DFT results

Y3Al(111) surface [Pm-3m], 10.9 Å thick by r2SCAN meta-GGA -> specific surface energy 1.06 J/m2
K4ZnCdPbSn [Cm] by HSE06 hybrid DFT -> computed band gap 0.44 eV
Hf5ZrC6 [P-3m1], neutral vacant Hf site (site 1 of 3), pure-element reservoirs, 36-atom supercell by rMS-RPBEl (remark: doubtful: it includes the strain energy of another functional's geometry) -> formation enthalpy 9.66 eV
Sc2Ir5P2 [P4/mmm], neutral vacant Ir site (12-fold site), pure-element reservoirs, 36-atom supercell by r2SCAN meta-GGA -> formation enthalpy 2.07 eV
YbCu2Si2(100) surface [I4/mmm], 5.9 Å thick by r2SCAN meta-GGA (remark: doubtful) -> DOS within ~0.2 eV of EF 1.804 states/eV per atom
Ti5Te4 [I4/m], neutral vacant Ti site (12-fold site), 27-atom host supercell by r2SCAN meta-GGA -> mean outward relaxation of the nearest neighbours around the defect -0.046 Å, maximum atomic displacement in the host lattice 0.125 Å
TaW4Ge2Si8 [I4/mmm] by r2SCAN+D3(BJ)-ATM -> DOS within ~0.4 eV of EF 0.165 states/eV per atom
Bi5SbS4Te5 [Cm], Bi-site Ge (site 2 of 5), with 20% germanium by DFT-LDA -> computed highest occupied to lowest unoccupied eigenvalue gap 0.000 eV
ordered Ag7Sn0.5Ge0.5 [Amm2], neutral O interstitial, 32-atom host supercell by DFT-LDA -> DOS within ~0.4 eV of EF 0.292 states/eV per atom
B3 zinc(II) oxide, O-site H, with 6.25% hydrogen by r2SCAN meta-GGA -> unit-cell parameter a 4.570 Å, average distance from the dopant site to its 4 nearest neighbors 2.021 Å, ΔV_atom/V_atom 0.420 %
ordered Al0.2Sc0.8N [R-3m] by DFT (PBEsol) -> computed highest occupied to lowest unoccupied eigenvalue gap 0.035 eV
KAlS2(001) surface [C2/c], 10.1 Å thick by MS-PBEl -> CBM depth below vacuum 1.88 eV